Within MACE-MPA-0 (machine-learned potential), a neutral P self-interstitial in ordered AlP₀.₇₅As₀.₂₅ [Pm] (32-atom cell, from the pure elements) is found to have an E_f of 2.81 eV.